Simulation summary

r2SCAN gives monoclinic MnFeCo3NiPd2 in C2/m a D(E) averaged from about 0.4 eV below to about 0.4 eV above EF of 0.630 states/eV per atom, a spin polarisation near the Fermi level of -56.14 %, a maximum site-projected spin moment of 3.805 μB and an energy relative to the composition-weighted average of MnFeCo3Ni3 and MnFeCo3Pd3 in their C2/m forms of 14.56 meV/atom.
HSE06 predicts that neutral Al_Y in orthorhombic YCu3Al2 in Cmcm (24-atom simulation cell) has a D(E) averaged from about 0.4 eV below to about 0.4 eV above EF of 0.341 states/eV per atom.
r2SCAN+rVV10 gives Pd2Ge in P31m a D(E) averaged from about 0.4 eV below to about 0.4 eV above EF of 0.220 states/eV per atom.
r2SCAN predicts that Se_As in cubic Cu3AsS4 in P-43m (1 out of 4) has a D(E) averaged from about 0.4 eV below to about 0.4 eV above EF of 0.396 states/eV per atom.
r2SCAN predicts that orthorhombic Y2ZnAl in Amm2 has a D(E) averaged from about 0.4 eV below to about 0.4 eV above EF of 0.882 states/eV per atom.
r2SCAN gives Sc_Y (next to 1 Sn, 6 Y and 7 Zn) in orthorhombic Y6Zn5Sn in Immm (Sc doping level: 16.7%) a D(E) averaged from about 0.4 eV below to about 0.4 eV above EF of 0.645 states/eV per atom.
HSE06 gives NiAl5 in I4/mcm a D(E) averaged from about 0.4 eV below to about 0.4 eV above EF of 0.229 states/eV per atom.
vdW-DF2 gives Mn_Fe (next to 4 Fe and 4 Si) in D03 Fe3Si (Mn doping level: 4.17%) (remark: doubtful) a D(E) averaged from about 0.4 eV below to about 0.4 eV above EF of 0.900 states/eV per atom, a spin polarisation near the Fermi level of 35.39 %, a net μ_spin per cell of 30.97 μB and a maximum site-projected spin moment of 2.356 μB.
HSE06 predicts that Ag_Ni in cubic Ni2As in Fm-3m (1 out of 16) has a D(E) averaged from about 0.4 eV below to about 0.4 eV above EF of 0.569 states/eV per atom.
PBEsol gives trigonal Ba6PtSb2 in P31m a D(E) averaged from about 0.4 eV below to about 0.4 eV above EF of 0.943 states/eV per atom.
r2SCAN+rVV10 gives Mn_Ni in orthorhombic ZrNiInSe3 in Cmcm (1 out of 6) (remark: doubtful: the cells may differ in a second way, such as a distortion that only some of them made, so their differences needn't come from the stated change) a D(E) averaged from about 0.4 eV below to about 0.4 eV above EF of 0.322 states/eV per atom.
LDA gives a (100)-oriented orthorhombic CoCrAs2 surface in Pmn2_1 (5.2 Å slab) a D(E) averaged from about 0.4 eV below to about 0.4 eV above EF of 0.999 states/eV per atom, a spin polarisation near the Fermi level of 8.73 % and a maximum site-projected spin moment of 2.829 μB.